DFT results

Task: estimate the r²SCAN and HSE06 result for Cu3ScO6 in Cmmm.
Answer: frequency ω of the strongest infrared-active mode 410 cm^-1, intensity of the strongest infrared line 1115 km/mol, sum of IR intensities 5622 km/mol and highest polar longitudinal optical phonon frequency 701 cm^-1

Task: estimate the r²SCAN+rVV10 result for TbAgTe2 in P-42_1m (at a temperature of 300 K).
Answer: frequency ω at which the normalized cumulative κL reaches 50% 23 cm^-1 and frequency ω at which the normalized cumulative κL reaches 90% 83 cm^-1